LDA run on cerium iron silicide (CeFe2Si2) (I4/mmm) finished: lattice constant a = 3.945 Å, lattice constant c = 9.335 Å, density = 7.040 g/cm³, mean distance to the nearest neighbour = 2.403 Å, shortest distance between two atoms = 2.240 Å; vs experimental value: a = 3.991, c = 9.881 Å (CeAl2Ga2 type, X-ray diffraction)
HSE06+D3(BJ) run on Ga4AsSb3 (Cm), (010) surface, 10.6 Å film finished: ionization energy = 4.99 eV
PET-OMat-S (machine-learned potential) run on AlTaO4 (C2/m), (110) surface, 3.6 Å film finished: surface energy = 0.74 J/m²
r2SCAN run on ordered Sc0.5In0.5N (P3m1), neutral scandium monovacancy (V_Sc) (site 2 of 3), 36-atom cell (remark: doubtful: the moment doesn't fit the electron count, so bands are partly filled on this k-mesh) finished: theoretical widest gap near the Fermi level = 1.338 eV, theoretical gap between filled and empty levels = 0.000 eV
HSE06@PBE run on GaAlAs2 (Pmc21), neutral Al-on-Ga antisite, 32-atom cell finished: theoretical widest gap near the Fermi level = 1.582 eV, theoretical gap between filled and empty levels = 1.582 eV
LDA run on ordered MgS0.25Se0.75 (R3m), neutral selenium monovacancy (V_Se) (site 2 of 3), 32-atom cell, from the pure elements finished: formation energy = 3.96 eV
PW91 run on AgReO4 scheelite(001) slab, 8.7 Å film finished: ionization energy = 7.47 eV
LDA run on BaSrCuO2Br (R3m), lanthanum-for-barium substitution (La_Ba), 1 in 4 (remark: doubtful: the moment doesn't fit the electron count, so bands are partly filled on this k-mesh) finished: theoretical widest gap near the Fermi level = 1.992 eV, theoretical gap between filled and empty levels = 0.000 eV
PBE run on indium gallium aluminum antimonide (InGaAlSb3) (P3m1), neutral aluminum monovacancy (V_Al), 24-atom cell, from the pure elements finished: formation energy = 1.86 eV
PBEsol run on Ge3Si (P63mc) finished: lattice constant a = 3.966 Å, lattice constant c = 13.00 Å, density = 4.615 g/cm³, mean distance to the nearest neighbour = 2.414 Å, shortest distance between two atoms other than H = 2.398 Å
rSCAN run on molybdenum telluride (MoTe2), isolated sheet finished: density of states within about 0.4 eV of the Fermi level = 0.243 states/eV per atom
PBE+D3(BJ) run on MoSSe (P3m1), isolated sheet, 4 layers finished: mean distance to the nearest neighbour = 2.445 Å, height between the outermost atoms = 21.98 Å, mean spacing of the layers = 6.265 Å
PBEsol run on ordered In0.5Al0.5P(010) slab (Pmc2_1), 13.8 Å film finished: ionization energy = 5.37 eV
PW91 run on CsRbSBr3I3 (R3m) (remark: doubtful: it includes the strain energy of another functional's geometry) finished: formation energy = -0.83 eV per atom
PBE run on TiTaSiGe(100) slab (Pmmn), 3.6 Å film finished: mean distance to the nearest neighbour = 2.584 Å, distance between the film's outermost nuclei = 2.799 Å, shortest distance between two atoms = 2.521 Å
PBEsol run on ordered Cd0.2Zn0.8S0.8Se0.2 (R3m) finished: theoretical band gap = 1.35 eV
revPBE run on tin silicide (Sn5Si7) (P1), neutral silicon monovacancy (V_Si) (site 5 of 7), 24-atom cell, Sn-rich (remark: doubtful: it includes the strain energy of another functional's geometry) finished: formation energy = 1.49 eV
PBE run on indium aluminum carbide (InAl3C3) (P-6m2), lead-for-indium substitution (Pb_In), 1 in 4 (remark: doubtful: it includes the strain energy of another functional's geometry) finished: substitution energy = 0.62 eV
r²SCAN+rVV10 run on Ge, substitutional phosphorus (P_Ge), 1 in 54 (remark: doubtful: it includes the strain energy of another functional's geometry) finished: substitution energy = 0.40 eV
PBE run on Nb(111) slab, 4.8 Å film finished: mean distance to the nearest neighbour = 2.577 Å, distance between the film's outermost nuclei = 3.331 Å, shortest distance between two atoms = 2.515 Å
r2SCAN run on orthorhombic SrCuO2 finished: density of states within about 0.4 eV of the Fermi level = 0.168 states/eV per atom
PBEsol run on ordered Sn0.5Ge0.5Te(110) slab (P4/mmm), 15.3 Å film finished: mean distance to the nearest neighbour = 2.912 Å, distance between the film's outermost nuclei = 12.33 Å, shortest distance between two atoms = 2.760 Å
PBEsol run on scandium indium gallium nitride (Sc3InGa2N6) (P3m1), sulfur-for-nitrogen substitution (S_N) (site 5 of 6), 1 in 24 finished: substitution energy = 1.59 eV
PBEsol run on Ba2SnPbO6 (P4/mmm) finished: lattice constant a = 4.204 Å, lattice constant c = 8.422 Å, density = 7.771 g/cm³, mean distance to the nearest neighbour = 2.250 Å, mean distance from Sn to its 6 nearest neighbours = 2.080 Å
PBE run on PdNiGeSi (Pmn21), (010) surface, 5.5 Å film (remark: doubtful: it includes the strain energy of another functional's geometry) finished: surface energy = 1.28 J/m²
vdW-DF run on SnSb2Te4, neutral antimony antisite on the tin site (Sb_Sn) in a sheet, 28-atom cell, from the pure elements (remark: doubtful: it includes the strain energy of another functional's geometry) finished: formation energy = 1.15 eV
LDA run on CdO (Fm-3m) finished: density of states within about 0.2 eV of the Fermi level = 0.244 states/eV per atom, mean Fermi velocity = 2.306 10⁵ m/s
PET-OMAD-S (machine-learned potential) run on Nb2CN (P-3m1), neutral Nb vacancy, 36-atom cell, from the pure elements finished: formation energy = 4.42 eV
rSCAN run on hafnium vanadium selenide (HfVSe4) (C2/m), isolated sheet, 1 layer finished: work function = 5.75 eV
PBE+D3(BJ) run on Mo3S5Se (Cm) finished: hole mass (harmonic mean over directions) = 0.719 m_e
r2SCAN run on TiGeSi, film, in (010) orientation,, about 9 Å thick (on the ordered crystal's own axes), with V for the outermost Ge finished: density of states within about 0.2 eV of the Fermi level = 0.594 states/eV per atom, spin polarisation near the Fermi level = 9.77 %, largest spin moment on one atom = 1.658 μB
r2SCAN run on C1b MnPtSb, neutral platinum antisite on the antimony site (Pt_Sb), 24-atom cell, from the pure elements finished: formation energy = 1.69 eV